Computed values

When magnesium germanium arsenide (I-42d) is calculated with HSE06 with spin-orbit coupling where it matters, averaged at 300 K, over all directions, the mean hole mass in HSE06 is 0.33 mₑ.
We ran HSE06 with spin-orbit coupling where it matters, averaged at 300 K, over all directions on diindium tritelluride (Cm) (carriers: both) and found that its mean hole mass in HSE06 is 0.76 mₑ. Experiment gives In2Te3 (α, F-43m) a hole mass of 1.23 m_e (334 K, Hall effect).